{"compound": "Bi2Se2ICl", "space_group": "Pmn21", "system": "on the lattice of Bi2S2ICl", "method": "HSE06@PBE", "theoretical band gap [eV]": 2.10}